{"formula": "PbMgO3", "sg": "R3c", "xc": "r²SCAN", "modulus of rigidity [GPa]": 73, "modulus of elasticity [GPa]": 186}
{"formula": "Co2Cd4TlLi2NaS8", "sg": "P-3m1", "xc": "r²SCAN", "modulus of rigidity [GPa]": 20, "modulus of elasticity [GPa]": 52}
{"formula": "CuNiF8", "sg": "C2/m", "xc": "r²SCAN", "modulus of rigidity [GPa]": 13, "modulus of elasticity [GPa]": 34}
{"formula": "Co4ZrMg", "sg": "F-43m", "xc": "GGA-PBEsol", "modulus of rigidity [GPa]": 73, "modulus of elasticity [GPa]": 191}
{"formula": "CrNaTe2", "sg": "Fd-3m", "xc": "r2SCAN+rVV10", "modulus of rigidity [GPa]": 28, "modulus of elasticity [GPa]": 70}
{"formula": "Mn2SiO6", "sg": "Pnnm", "xc": "r2SCAN+U", "modulus of rigidity [GPa]": 154, "modulus of elasticity [GPa]": 389}
{"formula": "CrLu3Pr3SbTe", "sg": "P-6", "xc": "r²SCAN", "modulus of rigidity [GPa]": 35, "modulus of elasticity [GPa]": 86}
{"formula": "AgNbO3", "sg": "C2/m", "xc": "r²SCAN", "modulus of rigidity [GPa]": 22, "modulus of elasticity [GPa]": 59}
{"formula": "GaIrBa", "sg": "P4/nmm", "xc": "r2SCAN+rVV10", "modulus of rigidity [GPa]": 22, "modulus of elasticity [GPa]": 54}
{"formula": "BaMgGeTe4", "sg": "I-4", "xc": "r2SCAN+rVV10", "modulus of rigidity [GPa]": 14, "modulus of elasticity [GPa]": 34}
{"formula": "FeTaSi", "sg": "Pnma", "case": "nonmagnetic calculation", "xc": "r²SCAN", "modulus of rigidity [GPa]": 139, "modulus of elasticity [GPa]": 352}
{"formula": "Ni3MnSi8", "sg": "Pm-3m", "xc": "r²SCAN", "modulus of rigidity [GPa]": 69, "modulus of elasticity [GPa]": 181}